AlMe2Cl adsorbed on hydroxylated monoclinic ZrO2(-111), with 4.5 bridging OH per nm², not dissociated, surface concentration 0.75E14 cm-2 / r2SCAN+rVV10 (remark: partly dissociated, with a bond stretched by over 18%; a bond of the surface opens) / shortest Cl_ads–Zr_surf bond distance 2.74 Å / shortest Al_ads–O_surf bond distance 1.86 Å / shortest donor-H-to-acceptor distance in O-H···Cl hydrogen bonds from the surface 2.26 Å / largest-magnitude change in Al-Cl bond length on adsorption (signed) 0.500 Å / largest-magnitude change in Al-C bond length on adsorption (signed) 0.057 Å